{"compound": "W₂Ni₂AgAu", "space_group": "Imma", "method": "DFT-r2SCAN", "density [g/cm³]": 15.01, "mean distance to the nearest neighbour [Å]": 2.623, "lattice constant a [Å]": 3.838, "lattice constant b [Å]": 3.848, "lattice constant c [Å]": 23.66, "mean distance from the Ni site to its 12 nearest neighbours [Å]": 2.676}
{"compound": "CoIn₄Cu₅", "space_group": "P3m1", "method": "DFT-r2SCAN", "density [g/cm³]": 8.132, "mean distance to the nearest neighbour [Å]": 2.640, "lattice constant a [Å]": 3.019, "lattice constant c [Å]": 21.62, "mean distance from the In site to its 12 nearest neighbours [Å]": 3.074}
{"compound": "Nb₃ReS₆Se₂", "space_group": "Imm2", "method": "rVV10", "density [g/cm³]": 5.614, "mean distance to the nearest neighbour [Å]": 2.490, "lattice constant a [Å]": 3.343, "lattice constant b [Å]": 24.92, "lattice constant c [Å]": 5.788, "mean distance from the Nb site to its 6 nearest neighbours [Å]": 2.534}
{"compound": "La₂CoCuSi₄", "space_group": "Amm2", "method": "DFT-r2SCAN", "density [g/cm³]": 5.830, "mean distance to the nearest neighbour [Å]": 2.536, "lattice constant a [Å]": 4.099, "lattice constant b [Å]": 4.262, "lattice constant c [Å]": 16.72, "mean distance from the Co site to its 5 nearest neighbours [Å]": 2.331}
{"compound": "Ti₄SeTe₇", "space_group": "Pm", "method": "r2SCAN+rVV10", "density [g/cm³]": 5.840, "mean distance to the nearest neighbour [Å]": 2.734, "lattice constant a [Å]": 6.449, "lattice constant b [Å]": 3.726, "lattice constant c [Å]": 13.77, "β of the conventional cell [°]": 90.11}
{"compound": "CdGa₂PbAs₄", "space_group": "I4̄2m", "method": "DFT-r2SCAN", "density [g/cm³]": 6.011, "mean distance to the nearest neighbour [Å]": 2.532, "lattice constant a [Å]": 5.906, "lattice constant c [Å]": 12.02, "mean distance from the Pb site to its 4 nearest neighbours [Å]": 2.702}
{"compound": "WSbBi", "space_group": "C2/m", "method": "r2SCAN+rVV10", "density [g/cm³]": 11.18, "mean distance to the nearest neighbour [Å]": 2.884, "lattice constant a [Å]": 4.587, "lattice constant b [Å]": 4.587, "lattice constant c [Å]": 14.71, "β of the conventional cell [°]": 98.93}
{"compound": "Pd₈CoCuIn₆", "space_group": "I4/mmm", "method": "DFT-r2SCAN", "density [g/cm³]": 10.49, "mean distance to the nearest neighbour [Å]": 2.757, "lattice constant a [Å]": 4.579, "lattice constant c [Å]": 25.11, "mean distance from the Co site to its 14 nearest neighbours [Å]": 2.874}
{"compound": "K₂Ge₂H₄ICl", "space_group": "Pm", "method": "DFT-r2SCAN", "density [g/cm³]": 2.734, "mean distance to the nearest neighbour [Å]": 2.038, "lattice constant a [Å]": 5.930, "lattice constant b [Å]": 6.375, "lattice constant c [Å]": 6.883, "β of the conventional cell [°]": 114.5}
{"compound": "Cs2ZnGeSe4", "space_group": "P4/nbm", "method": "DFT-HSE06", "density [g/cm³]": 4.657, "mean distance to the nearest neighbour [Å]": 2.664, "lattice constant a [Å]": 8.670, "lattice constant c [Å]": 6.828, "mean distance from the Cs site to its 10 nearest neighbours [Å]": 3.675}
{"compound": "Ge₄TeF₆", "space_group": "R3", "method": "r2SCAN+rVV10", "density [g/cm³]": 4.248, "mean distance to the nearest neighbour [Å]": 1.967, "lattice constant a [Å]": 8.651, "lattice constant c [Å]": 9.628, "mean distance from the Te site to its 3 nearest neighbours [Å]": 2.851}
{"compound": "Hf₃ZrFe₄", "space_group": "I4/mmm", "system": "I4/mmm-type order, 50% pairs of dissimilar atoms", "method": "DFT-r2SCAN", "density [g/cm³]": 11.54, "mean distance to the nearest neighbour [Å]": 2.703, "lattice constant a [Å]": 4.423, "lattice constant c [Å]": 25.01}
{"compound": "Fe₂Ni₅Pd₅", "space_group": "Pmm2", "system": "Pmm2-type order, 38% pairs of dissimilar atoms", "method": "DFT-r2SCAN", "density [g/cm³]": 10.18, "mean distance to the nearest neighbour [Å]": 2.542, "lattice constant a [Å]": 3.707, "lattice constant b [Å]": 3.771, "lattice constant c [Å]": 10.93}
{"compound": "Hf₆ScGaN", "space_group": "P3m1", "method": "DFT-r2SCAN", "density [g/cm³]": 11.40, "mean distance to the nearest neighbour [Å]": 2.423, "lattice constant a [Å]": 6.318, "lattice constant c [Å]": 5.052, "mean distance from the Sc site to its 12 nearest neighbours [Å]": 3.138}
{"compound": "PtSeTe", "space_group": "P6₃mc", "method": "r2SCAN+D3(BJ)", "density [g/cm³]": 9.584, "mean distance to the nearest neighbour [Å]": 2.633, "lattice constant a [Å]": 3.751, "lattice constant c [Å]": 11.42, "mean distance from the Pt site to its 6 nearest neighbours [Å]": 2.638}
{"compound": "Cu₃Bi", "space_group": "P6₃/mmc", "method": "DFT-r2SCAN", "density [g/cm³]": 10.37, "mean distance to the nearest neighbour [Å]": 2.606, "lattice constant a [Å]": 5.963, "lattice constant c [Å]": 4.157, "mean distance from the Bi site to its 12 nearest neighbours [Å]": 2.936}